DFT results

## ScIn3O4Cl2Br2 (Fmm2)
MACE-MPA-0+D3(BJ) (machine-learned potential) results
volume: 20.9 Å³ per atom